FeCrTeO6 (space group P42nm) | r²SCAN+U | rms displacement at 298 K (Fe, c): 0.054 Å | rms displacement at 298 K (Fe, perpendicular to c): 0.064 Å | rms displacement at 298 K (Cr, c): 0.049 Å | rms displacement at 298 K (Cr, perpendicular to c): 0.055 Å | rms displacement at 298 K (Te, c): 0.044 Å | rms displacement at 298 K (Te, perpendicular to c): 0.049 Å
UPO₄Cl (space group Cmcm, no. 63) | r²SCAN+U | rms displacement at 298 K (U, a): 0.076 Å | rms displacement at 298 K (U, b): 0.072 Å | rms displacement at 298 K (U, c): 0.069 Å | rms displacement at 298 K (P, a): 0.081 Å | rms displacement at 298 K (P, b): 0.067 Å | rms displacement at 298 K (P, c): 0.076 Å
LaVO3 (space group P21/c) | r²SCAN+U | rms displacement at 298 K (La, a): 0.072 Å | rms displacement at 298 K (La, b): 0.079 Å | rms displacement at 298 K (La, c): 0.071 Å | rms displacement at 298 K (V, a): 0.059 Å | rms displacement at 298 K (V, b): 0.063 Å | rms displacement at 298 K (V, c): 0.057 Å
Cs₂NaMnC₆N₆ (space group P2₁/c, no. 14) | r2SCAN | rms displacement at 298 K (Mn, a): 0.150 Å | rms displacement at 298 K (Mn, b): 0.142 Å | rms displacement at 298 K (Mn, c): 0.136 Å | rms displacement at 298 K (C, a): 0.174 Å | rms displacement at 298 K (C, b): 0.165 Å | rms displacement at 298 K (C, c): 0.161 Å